SrCaSn (#62) was studied in r2SCAN+SOC, where its electronic band gap at the r2SCAN+SOC level equals 0.56 eV.